Simulation summary

Within r2SCAN+U, orthorhombic WSr₂O₅ in P2₁2₁2₁ is found to have an E_form of -2.93 eV atom⁻¹.